monoclinic zirconium oxide, S at the O position, O site with Zr coordination number 3 and average bond distance 2.09 Å, supercell moment 0 μB for charge +4, 1 μB for charge +3
functional: DFT-r2SCAN
remark: it has rearranged away from the named sites; one charge is never the lowest (negative U); one vibration describes it poorly; such values missed their lab check
electron–phonon coupling strength (Huang–Rhys factor) in charge state +4, from the geometry of charge state +3: 32
energy of the effective phonon mode at charge +4, 1D configuration coordinate for the +4/+3 transition: 65 meV
electron–phonon coupling strength (Huang–Rhys factor) in charge state +3, from the geometry of charge state +4: 64
energy of the effective phonon mode at charge +3, 1D configuration coordinate for the +4/+3 transition: 24 meV
FWHM at 0 K of the luminescence from electron capture by a centre of charge +4: 0.45 eV

dissociation of adsorbed Ta(HBr)(NH)Br to adsorbed Ta(NH)Br and HBr on N-terminated ε-TaN(10-11)
functional: rev-vdW-DF2
remark: this method puts whole depositions too far uphill
energy of reaction with all species adsorbed separately: -0.41 eV

ZnO:Ti (P63mc, [Ti] = 2.6×10²¹ cm⁻³, 6.25% of Zn sites), periodic dopants in the neutral charge state, lattice vectors of the r2SCAN-relaxed undoped host, spin-orbit effects omitted
functional: LAK on r²SCAN geometries
remark: not checked against measurements; dopant states pin the Fermi level, so the carrier count is an estimate
shift of the lowest majority-spin VBM-derived level upon doping: -0.610 eV
share of the majority-spin VBM spectral weight carried by the lowest split level: 8 %
dopant-induced shift ΔE of the second-lowest sublevel of the majority-spin valence-band edge: -0.023 eV
2nd-lowest E_v sublevel spectral weight (majority spin): 73 %

reaction MoO2Cl2(g) + 8 SiHCl3(g) → MoSi2(s) + 3 SiCl4(g) + 2 SiCl3OH(g) + SiCl2(g) + 6 HCl(g)
functional: rev-vdW-DF2
remark: this method missed its lab check, putting depositions too far uphill
E_elec(products) − E_elec(reactants): 1.81 eV
reaction free energy at 200 °C with each gas at 1 bar: 0.25 eV
reaction free energy at 300 °C with each gas at 1 bar: -0.09 eV
reaction free energy at 400 °C with each gas at 1 bar: -0.42 eV

ZnO:H (P63mc, [H] = 1.2×10²¹ cm⁻³, 2.78% of O sites), ordered array of charge-neutral dopants, undoped r2SCAN cell parameters, dopant point group 3m
functional: DFT-r2SCAN
remark: not checked against measurements; another form is close in energy, and other methods may prefer it
SOC-induced change in E_F − E_CBM (undoped host, rigid-band approximation, same electron concentration): 0.001 eV

germanium, Ti on a lattice site, spin-polarized, total moment 1 μB at charge state -1 and 2 μB at charge state -2, not the lowest-energy structure but a metastable one at charge state -1
functional: HISS
remark: it has rearranged away from the named sites; a lower state was found; this level is far from its measurements; such values missed their lab check
spectral width of the emission at T = 0 K (h⁺ capture, initial q = -2): 0.07 eV

reaction in which peracetic acid oxidizes the Ge–Si bond of the SiGe model cluster GeHF2–SiH3 in water, with 3 extra water molecules treated explicitly, 1 mol L⁻¹ etchant, oxidation via a multistep mechanism
functional: r²SCAN-D4/SMD//B3LYP-D4
remark: this method missed its lab check; in ωB97M-V/SMD it lies below a neighboring minimum, so is no barrier from that side
ΔG_TS1 referenced to the separate reactants (Si–O bond making and H transfer, T = 25 °C): 56.5 kJ mol⁻¹

isolated slab with 6 metal-atom layers built from bulk ferroelectric Pca21 Hf0.5Zr0.5O2 in the (100) orientation, c as the polar axis, Hf layers alternating with Zr layers, each surface carrying 1 adsorbed H2O per 26 Å²
functional: r²SCAN+rVV10
remark: this method missed its lab check
surface energy γ (mean of both faces, relative to the crystal and free H2O at 0 K): 0.6 J/m²
E_ads per H2O on the clean slab (negative if exothermic): -2.094 eV

surface-bound O2 on silicon-terminated Mo3Si(110)
functional: detailed balance with unit sticking on RPBE//rev-vdW-DF2
remark: the same calculation in rev-vdW-DF2 missed its lab check on binding energies
log10(k_d/s⁻¹) for desorption at 200 °C: -2.5
log10(k_d/s⁻¹) for desorption at 300 °C: 0.8
log10(k_d/s⁻¹) for desorption at 400 °C: 3.0

a-SiO2 (4.1 OH/nm²), tetrakis(dimethylamido)hafnium adsorbed on a full inhibitor layer of 1,2,4-triazole (bound by triazole + OH* → C2H2N3* + H2O; 3.4 per nm²), less one molecule per cell,, cell footprint 1.45 nm², gas pressure set to 10 Pa
functional: transition-state theory on optB88-vdW//r²SCAN+rVV10
remark: not checked against measurements; one patch of a glass that a learned potential made; the slab has a lower form; with estimated vibrations
common logarithm of the fraction of sites occupied by the intact molecule at equilibrium at 250 °C, disregarding reactions: -6.5

C occupying Si sites at the (131) twin plane in C54 TiSi2, areal solute density 1.37 atoms/nm², lattice parameters ordered a < b < c
functional: DFT-r2SCAN
remark: not checked against measurements
segregation energy at the most favourable site relative to the corresponding bulk TiSi2 site, negative if bound: -1.52 eV

P42/nmc ZrO2 containing 6.25 cation% Gd, 3.12 cation% Si and compensating vacancies on 1.56% of O sites, zero stress, one Zr29Gd2SiO63 special quasirandom structure (SQS)
functional: r²SCAN+rVV10
remark: this method missed its lab check
energy relative to the polar o-phase (Pca2_1): -35.5 meV per formula unit

gas-phase ion-pair formation e⁻ + ZrCpMe2 → ZrMe2⁺ + Cp⁻ + e⁻
functional: CCSD(T)//ωB97X-D3(BJ)
remark: not checked against measurements
thermochemical threshold E_th(0 K): 9.11 eV

Ir single atom on freestanding graphene with a V_6 hole (one C6 ring removed) edged by 6 substitutional N atoms, where the adatom comes to rest
functional: r²SCAN+rVV10
remark: the spin state depends on the k-mesh
Hirshfeld moment on Ir: 0.00 μB
total spin moment M_tot: 0 μB

a-Si3N4 slab terminated by NH2 (4.3 nm⁻²) and NH (4.3 nm⁻²), reaction B2H6 → B2H6* (in which its B-H bond parts), 1.16 nm² of surface per supercell
functional: r²SCAN+rVV10
remark: not checked against measurements; its edge-sharing tetrahedra may be unusually reactive; one patch of a glass that a learned potential made; other bonds change too; the slab has a lower form
adsorbed-product state energy with respect to the isolated reactants: -0.94 eV

non-crystalline In-Zn oxide of metal composition In:Zn = 1:5, O atom (bonded to 1 In and 3 Zn at 1.97 to 2.06 Å), defect-free, melt-quenched sample 1
functional: DFT-r2SCAN
remark: such values missed their lab check; a learned potential made the glass; the sign means little, as η is near 1
NQCC C_Q for ¹⁷O: -2.26 MHz
EFG asymmetry parameter η: 0.93

a-InGaZnO4 at a low density of 5.53 g/cm³, O atom (bonded to 1 In, 1 Ga and 1 Zn; 3.36 Å from the defect) at interstitial H (charge -1; as H on metal; nearest metals In at 1.7 Å, Zn at 2.7 Å, In at 2.7 Å, Zn at 3.9 Å and Ga at 3.9 Å)
functional: DFT-r2SCAN
remark: not checked against measurements; a learned potential made the glass; usually not the lowest form at this charge; includes a lasting rearrangement of the glass; without the cell's charged background, about 0.2 eV higher per unit of positive charge; with the core hole its sign may differ
initial-state contribution to the O 1s binding energy shift from the average over O atoms in the defect-free film: 0.00 eV
O 1s binding energy shift without final-state effects, relative to the same atom in the absence of the defect: 0.13 eV

non-crystalline Ga-Zn oxide of metal composition Ga:Zn = 1:5, Zn atom (bonded to 4 O; 2.30 Å from the defect) at interstitial H (charge +1; as a hydroxyl; nearest metals Zn at 2.3 Å, Zn at 2.4 Å, Zn at 2.5 Å, Zn at 2.7 Å and Zn at 3.0 Å)
functional: DFT-r2SCAN
remark: such values missed their lab check; a learned potential made the glass
⁶⁷Zn quadrupole coupling constant (C_Q): -27.7 MHz
EFG asymmetry parameter η: 0.76

tetragonal (P42/nmc) Hf0.5Zr0.5O2 with Lu on 3.12% of the cation sites and Ta on 3.12% of the cation sites, stress-free, one quasi-random Hf15Zr15LuTaO64 cell
functional: r²SCAN+rVV10
V/N_cation: 33.32 Å3

bulk solid phase of LaCl3 (P63/m), etch reaction LaCl3(s) + 3 H2(g) → LaH3(g) + 3 HCl(g)
functional: ωB97M-V//r²SCAN+rVV10
remark: only r2SCAN+rVV10 has a lab check's verdict
overall reaction energy per atom removed: 11.01 eV

gas-phase DI process e⁻ + RhH(PF3) → 2e⁻ + RhH⁺ + PF3
functional: PBE0-D3(BJ)//ωB97X-D3(BJ)
remark: not checked against measurements
thermochemical threshold E_th(0 K): 10.57 eV

single Au adatom at an A step (with a square microfacet) of Cu(111)
functional: r²SCAN+rVV10
shortest distance to an Cu atom at the bottom of the step: 2.55 Å
Bader charge at the foot of the step: -0.39 e
Hirshfeld local magnetic moment magnitude at the bottom of the step: 0.00 μB

Pt(111) with its terrace covered by 0.9 Cl per nm², etch step *Pt + *Cl → PtCl(g) (the Pt is an adatom, and takes Cl from the terrace), periodic surface cell, 1.07 nm² in area
functional: RPBE//r²SCAN+rVV10
remark: not checked against measurements; its electronic state is in doubt; the open-shell product is less sure; the saddle may be that of another motion
max_(i<j) (E_j − E_i) along the reaction path, including desorption: 2.94 eV

amorphous indium gallium zinc oxide (In:Ga:Zn = 1:4:1 in atomic ratio) with interstitial chlorine, at a site hosting a chloride anion at q = -1, Cl coordinated to Zn (2.33 Å) and In (2.71 Å), E_F = E_C, ½Cl2 reference
functional: DD-PBE0
remark: a learned potential made the glass; not checked against measurements; one site in one model
E_f (q = -1): -1.62 eV